First-principles data

| crystal | symmetry | case | functional | calculated E_g (direct) [eV] | elastic strain energy [meV atom⁻¹] | direction-averaged in-plane stress σ_ip (positive for tension) [GPa] |
|---|---|---|---|---|---|---|
| BaSiP2O8 | C2/m | -1.6% biaxial strain in the (001) plane | DFT-HSE06 | 7.493 | 6.222 | -4.608 |